Calculated properties

1. La10Sn4O3 (I4/mmm), neutral La_i, 34-atom cell, chemical potentials of the pure elements: r2SCAN meta-GGA E_f 0.56 eV
2. YRuPdSi2 (I-4m2), neutral Y_Ru, 25-atom cell, chemical potentials of the pure elements: r2SCAN meta-GGA E_f 1.75 eV